Computed values

MgO2 in Pa-3 / r2SCAN meta-GGA / average volume per atom: 9 Å³/atom
CdAlBiTe in Cm / SevenNet-l3i5 (machine-learned potential) / average volume per atom: 35 Å³/atom
AgSi2As3 in Cc / B3LYP / average volume per atom: 23 Å³/atom
monoclinic Sr2CaI6 in No. 12 / HSE06+D3 / average volume per atom: 46 Å³/atom